Simulation summary

Within GGA-PBE, Cd3 Hg1 Te4 [Pm] (-3% uniaxial strain along [010]) is found to have a longest Cd–neighbour distance in the first coordination sphere of 2.859 angstrom and a strain averaged over the two transverse directions of 0.950 %. Within GGA-PBEsol, Cd1 S1 Se1 Zn1 [Pmm2] is found to have a longest Cd–neighbour distance in the first coordination sphere of 2.610 angstrom. Within GGA-PBEsol, Cd3 Mg1 Te4 [Cm] (-1.2% biaxial strain in the (010) plane) is found to have a longest Cd–neighbour distance in the first coordination sphere of 2.797 angstrom and a lattice strain perpendicular to the (010) planes of 1.293 %. Cd3 Ni4 Si3 [Pm] (+2.4% biaxial strain in the (100) plane) was studied in GGA-PBEsol, where its longest Cd–neighbour distance in the first coordination sphere equals 3.143 angstrom and its lattice strain perpendicular to the (100) planes equals -2.228 %. Within r²SCAN, Cd3 S3 Se1 Zn1 [Pm] (+0.75% uniaxial strain along [010]) is found to have a longest Cd–neighbour distance in the first coordination sphere of 2.665 angstrom and a strain averaged over the two transverse directions of -0.252 %. Cd2 La1 Na1 P4 Zn2 [Pm] (+1% uniaxial strain along [010]) was studied in GGA-PBEsol, where its longest Cd–neighbour distance in the first coordination sphere equals 2.623 angstrom and its strain averaged over the two transverse directions equals -0.276 %. Cd4 S1 Se1 Te2 [Pm] (-2.4% biaxial strain in the (001) plane) was studied in GGA-PBEsol, where its longest Cd–neighbour distance in the first coordination sphere equals 2.790 angstrom and its lattice strain perpendicular to the (001) planes equals 2.686 %. Cd1 Cs1 Se3 Y1 [Cmcm] was studied in GGA-PBE, where its longest Cd–neighbour distance in the first coordination sphere equals 2.701 angstrom. Within GGA-PBEsol, MgCd2ZnO4 [Pm] (+1.6% biaxial strain in the (100) plane) is found to have a longest Cd–neighbour distance in the first coordination sphere of 2.280 angstrom and a lattice strain perpendicular to the (100) planes of -3.511 %. Cd1 Na1 Sb1 [Pnma] (-0.8% biaxial strain in the (001) plane) was studied in GGA-PBEsol, where its longest Cd–neighbour distance in the first coordination sphere equals 2.952 angstrom and its lattice strain perpendicular to the (001) planes equals 0.683 %. MgCdZn6O8 [Cm] (+1% biaxial strain in the (001) plane) was studied in GGA-PBEsol, where its longest Cd–neighbour distance in the first coordination sphere equals 2.171 angstrom and its lattice strain perpendicular to the (001) planes equals -1.162 %. Cd5 S3 Se2 [Cm] (-3% biaxial strain in the (001) plane) was studied in GGA-PBE, where its longest Cd–neighbour distance in the first coordination sphere equals 2.668 angstrom and its lattice strain perpendicular to the (001) planes equals 3.609 %.